Simulation summary

TiCoPtAl [Pmma], -0.75% uniaxial strain along [010] by SevenNet-0 (machine-learned potential) => strain energy 0.229 meV atom⁻¹, axial stress under uniaxial loading (tensile positive) -0.690 GPa
monoclinic ordered Cs0.5K0.5ZnSb0.75P0.25 [Cm], +2.4% strain applied along the [001] axis by DFT-r2SCAN => strain energy 4.128 meV atom⁻¹, axial stress under uniaxial loading (tensile positive) 1.756 GPa
monoclinic ordered In1.75Ga0.25AsBi [Pm], -1% strain applied along the [010] axis by DFT-PBEsol => strain energy 0.435 meV atom⁻¹, axial stress under uniaxial loading (tensile positive) -0.416 GPa
orthorhombic GeSiCSn [I212121], +1% strain applied along the [010] axis by DFT-r2SCAN => strain energy 0.809 meV atom⁻¹, axial stress under uniaxial loading (tensile positive) 1.510 GPa